Simulation summary

| crystal | symmetry | case | method | remark | energy of formation [eV] |
|---|---|---|---|---|---|
| TaWS$_{4}$ | Pmmn | neutral Ta antisite on the W site ($\mathrm{Ta_{W}}$), 24-atom cell, from the pure elements | rVV10 | - | -0.7 |
| Ta2Nb6AsP7 | Pm | neutral Nb interstitial, 32-atom cell, from the pure elements | BEEF-vdW | - | 5.6 |
| Na2In2SiS6 | Cc | neutral Na vacancy (5-fold site), 44-atom cell, from the pure elements | DFT-PBEsol | - | 3.6 |
| CaPtAs | P$\bar{6}$m2 | neutral missing Ca atom ($\mathrm{v_{Ca}}$), 24-atom cell, from the pure elements | DFT-PBEsol | - | 4.0 |
| CaZnSi | P6$_{3}$/mmc | neutral missing Zn atom ($\mathrm{v_{Zn}}$), 54-atom cell, from the pure elements | DFT (LDA) | doubtful: it includes the strain energy of another functional's geometry | 1.5 |
| Ti3In | Pm-3n | neutral Ti-on-In antisite, 32-atom cell, In-rich | r²SCAN+SOC | - | 1.3 |
| FeCo3B4 | Pm | neutral Co vacancy (site 2 of 3), 32-atom cell, from the pure elements | DFT-PBEsol | - | 1.8 |
| Ba$_{2}$Pt$_{8}$As | Cm | neutral missing Pt atom ($\mathrm{v_{Pt}}$) (next to 1 As and 7 Pt), 33-atom cell, from the pure elements | SG4 | doubtful: it includes the strain energy of another functional's geometry | 1.9 |
| La2Pd4P3 | C2 | neutral P vacancy (6-fold site), 36-atom cell, from the pure elements | SevenNet-l3i5 (machine-learned potential) | - | 2.0 |
| SrIn$_{2}$SnO$_{6}$ | R3 | neutral In antisite on the Sn site ($\mathrm{In_{Sn}}$), 40-atom cell, from the pure elements | DFT (LDA) | doubtful: it includes the strain energy of another functional's geometry | 2.5 |
| Zr$_{5}$AgIn$_{3}$ | P6$_{3}$/mcm | neutral missing Zr atom ($\mathrm{v_{Zr}}$) (14-fold site), 36-atom cell, from the pure elements | DFT-PBEsol | - | 2.6 |
| Ba2Pt6SnGe | C2/m | neutral Pt interstitial, 30-atom cell, from the pure elements | DFT-HSE06 | doubtful: it includes the strain energy of another functional's geometry | 0.5 |
| KFeMo$_{2}$O$_{8}$ | P$\bar{3}$ | neutral Fe antisite on the Mo site ($\mathrm{Fe_{Mo}}$), 36-atom cell, from the pure elements | DFT-PBEsol | doubtful: two programs disagree under PBEsol | 4.9 |
| RbO$_{4}$Br | Pnma | neutral H interstitial ($\mathrm{H_{i}}$), 48-atom cell, from the pure elements | r²SCAN+rVV10 | doubtful: it includes the strain energy of another functional's geometry | -0.7 |
| ordered W$_{0.25}$Mo$_{0.75}$Se$_{1.5}$Te$_{0.5}$ | P$\bar{6}$m2 | neutral Xe interstitial ($\mathrm{Xe_{i}}$), 36-atom cell, from the pure elements | PET-OMat-S (machine-learned potential) | doubtful: it includes the strain energy of another functional's geometry | 3.4 |
| hexagonal lanthanum(III) phosphate | - | neutral native P interstitial ($\mathrm{P_{i}}$), 36-atom cell, from the pure elements | MACE-MPA-0+D3(BJ) (machine-learned potential) | - | 2.9 |
| In$_{6}$P$_{5}$As | Pmm2 | neutral missing P atom ($\mathrm{v_{P}}$) (site 3 of 3), 24-atom cell, from the pure elements | SOGGA | doubtful: it includes the strain energy of another functional's geometry | 2.4 |
| Ca$_{2}$ZnGa$_{7}$ | P$\bar{4}$m2 | neutral Zn antisite on the Ga site ($\mathrm{Zn_{Ga}}$) (site 1 of 5), 30-atom cell, from the pure elements | DFT-r2SCAN | - | 0.0 |
| ordered PbS$_{0.4}$Se$_{0.6}$ | C2/m | neutral missing Pb atom ($\mathrm{v_{Pb}}$) (next to 3 S and 3 Se), 30-atom cell, from the pure elements | mBEEF | doubtful: it includes the strain energy of another functional's geometry | 2.1 |
| LiBa$_{5}$Nb$_{4}$O$_{15}$ | R$\bar{3}$m | neutral missing O atom ($\mathrm{v_{O}}$) (site 2 of 3), 25-atom cell, from the pure elements | DFT-HSE06 | doubtful: it includes the strain energy of another functional's geometry | 5.8 |
| ordered Ge$_{0.4}$Si$_{0.6}$C | Imm2 | neutral C antisite on the Ge site ($\mathrm{C_{Ge}}$) (next to 2 C), 50-atom cell, from the pure elements | DFT-r2SCAN | - | 0.2 |
| Hf$_{2}$Cu$_{2}$Ga | P4/mbm | neutral missing Cu atom ($\mathrm{v_{Cu}}$), 30-atom cell, from the pure elements | PET-OMat-S (machine-learned potential) | - | 1.0 |
| Ti4GaGe7 | C2 | neutral Ge vacancy (site 2 of 5), 48-atom cell, from the pure elements | r²SCAN+SOC | doubtful: it includes the strain energy of another functional's geometry | 0.9 |
| Li4Cl3Br | Pm-3m | neutral Cl-on-Br antisite, 32-atom cell, from the pure elements | DFT-HSE06 | doubtful: it includes the strain energy of another functional's geometry | -0.6 |
| WMo$_{8}$Pt$_{3}$ | P2/m | neutral missing Mo atom ($\mathrm{v_{Mo}}$) (site 1 of 5), 24-atom cell, from the pure elements | DFT-PBEsol | - | 2.7 |
| ordered Hf$_{0.5}$Ti$_{0.5}$MoN | Pm | neutral missing Hf atom ($\mathrm{v_{Hf}}$), 24-atom cell, from the pure elements | SevenNet-0 (machine-learned potential) | - | 3.4 |
| RhCuAl$_{2}$ | Fm$\bar{3}$m | neutral missing Rh atom ($\mathrm{v_{Rh}}$), 32-atom cell, from the pure elements | r²SCAN+SOC | - | 2.2 |
| Ba2YHfO6 | Fm-3m | neutral O vacancy, 40-atom cell, from the pure elements | DFT-HSE06 | doubtful: it includes the strain energy of another functional's geometry | -1.7 |
| TiSn$_{3}$S$_{6}$Se$_{2}$ | P3m1 | neutral missing S atom ($\mathrm{v_{S}}$) (site 4 of 6), 36-atom cell, from the pure elements | r²SCAN+rVV10 | - | 1.6 |
| ZrTi$_{2}$Fe$_{3}$ | P4/mmm | neutral missing Fe atom ($\mathrm{v_{Fe}}$) (next to 6 Fe, 4 Ti and 4 Zr), 54-atom cell, from the pure elements | DFT-PBEsol | doubtful | 1.3 |
| ScTaRuIr | F-43m | neutral Ru-on-Sc antisite, 32-atom cell, from the pure elements | PET-OMat-S (machine-learned potential) | - | 1.7 |
| Ca$_{8}$N$_{4}$Se | I$\bar{4}$m2 | neutral native Se interstitial ($\mathrm{Se_{i}}$), 26-atom cell, from the pure elements | PET-MAD-S 1.6 (machine-learned potential) | - | -4.1 |